Simulation summary

Q: What does r2SCAN give for rhombohedral Ga₇P₃AsSb₃ (R3m, No. 160)?
A: The volume is 24 Å³/atom.